EtCp overlayer on the (10-11) face of ruthenium, supercell area of 0.93 nm²
functional: r2SCAN+rVV10//rev-vdW-DF2
remark: not checked against measurements; a forced packing, past saturation
average formation energy per adsorbate with respect to CH4 and H2 gases, 4.3 adsorbates/nm²: 6.53 eV

an adlayer of atomic Pt on Si-terminated PtSi(011) (axes b < a < c), 1.58 nm² cell
functional: optB88-vdW//rev-vdW-DF2
remark: not checked against measurements
average formation energy per adsorbate with respect to solid Pt, 0.6 adsorbates/nm²: 0.49 eV

layer of C adatoms on the Si-terminated C49-TiSi2(021) surface (a < c < b setting), supercell area of 1.36 nm²
functional: RPBE//rev-vdW-DF2
remark: not checked against measurements; the surface itself rearranges; lies above a mixture of thinner and denser layers in rev-vdW-DF2
average formation energy per adsorbate with respect to CH4 and H2 gases, 8.1 adsorbates/nm²: 2.23 eV

an adlayer of CH3O on Si-terminated ZrSi2(021) (axes c < a < b), 0.92 nm² cell
functional: rev-vdW-DF2
remark: not checked against measurements; the surface itself rearranges
adsorbate formation energy, averaged over all adsorbates at 6.6/nm², with respect to CH4(g), H2O(g) and H2(g): -0.13 eV
adsorbate formation energy, averaged over all adsorbates at 7.6/nm², with respect to CH4(g), H2O(g) and H2(g): -0.06 eV
adsorbate formation energy, averaged over all adsorbates at 8.7/nm², with respect to CH4(g), H2O(g) and H2(g): 0.01 eV
adsorbate formation energy, averaged over all adsorbates at 9.8/nm², with respect to CH4(g), H2O(g) and H2(g): 0.09 eV
adsorbate formation energy, averaged over all adsorbates at 10.9/nm², with respect to CH4(g), H2O(g) and H2(g): 0.25 eV

layer of surface-bound CHC on a (110) slab of tetragonal MoSi2 terminated by both Mo and Si atoms, supercell area of 1.25 nm²
functional: optB88-vdW//rev-vdW-DF2
remark: not checked against measurements
average formation energy per adsorbate with respect to CH4 and H2 gases, 0.8 adsorbates/nm²: 2.74 eV
average formation energy per adsorbate with respect to CH4 and H2 gases, 3.2 adsorbates/nm²: 2.99 eV

an adlayer of atomic Cl on Si/Ti-terminated Ti5Si3(0001), 1.44 nm² cell
functional: rev-vdW-DF2
remark: not checked against measurements; the surface itself rearranges; the program warned about an electronic state
average formation energy per adsorbate at a coverage of 9.7 nm⁻², relative to gas-phase Cl2: -2.12 eV

an adlayer of acac on Si-terminated CoSi2(111), 1.49 nm² cell, acac: acetylacetonate
functional: RPBE//rev-vdW-DF2
remark: not checked against measurements; the surface itself rearranges; a forced packing, past saturation
adsorbate formation energy, averaged over all adsorbates at 6.1/nm², with respect to CH4(g), H2O(g) and H2(g): 8.41 eV

an adlayer of BH on Mo(111), 1.2 nm² cell
functional: optB88-vdW//rev-vdW-DF2
average formation energy per adsorbate with respect to BH3 and H2 gases, 20.0 adsorbates/nm²: -1.61 eV
average formation energy per adsorbate with respect to BH3 and H2 gases, 22.5 adsorbates/nm²: -1.50 eV

CH overlayer on Pt(111), supercell area of 1.29 nm²
functional: optB88-vdW//rev-vdW-DF2
average formation energy per adsorbate with respect to CH4 and H2 gases, 0.8 adsorbates/nm²: 0.64 eV
average formation energy per adsorbate with respect to CH4 and H2 gases, 2.3 adsorbates/nm²: 0.70 eV
average formation energy per adsorbate with respect to CH4 and H2 gases, 4.7 adsorbates/nm²: 0.88 eV
average formation energy per adsorbate with respect to CH4 and H2 gases, 7.0 adsorbates/nm²: 1.12 eV
average formation energy per adsorbate with respect to CH4 and H2 gases, 14.8 adsorbates/nm²: 1.75 eV

adlayer of atomic Sc on Sc/Si-terminated ScSi(010) (axes c < a < b), supercell area of 1.16 nm²
functional: rev-vdW-DF2
remark: not checked against measurements; at best metastable in rev-vdW-DF2; the program warned about an electronic state
average formation energy per adsorbate with respect to solid Sc, 12.0 adsorbates/nm²: 0.23 eV

atomic Cl adlayer on Si-terminated TaSi2(10-12), supercell area of 1.53 nm²
functional: rev-vdW-DF2
remark: not checked against measurements
average formation energy per adsorbate at a coverage of 0.7 nm⁻², relative to gas-phase Cl2: -2.21 eV
average formation energy per adsorbate at a coverage of 2.6 nm⁻², relative to gas-phase Cl2: -2.21 eV
average formation energy per adsorbate at a coverage of 3.9 nm⁻², relative to gas-phase Cl2: -2.18 eV
average formation energy per adsorbate at a coverage of 5.2 nm⁻², relative to gas-phase Cl2: -2.17 eV
average formation energy per adsorbate at a coverage of 6.5 nm⁻², relative to gas-phase Cl2: -2.11 eV

adsorbate layer of CN on Al3Ta(110) with Al termination, supercell area of 1.4 nm²
functional: rev-vdW-DF2
remark: not checked against measurements; the surface itself rearranges; at best metastable in rev-vdW-DF2; may be far too high, as forms that rebuild the surface were set aside
adsorbate formation energy, averaged over all adsorbates at 9.3/nm², with respect to CH4(g), NH3(g) and H2(g): 2.36 eV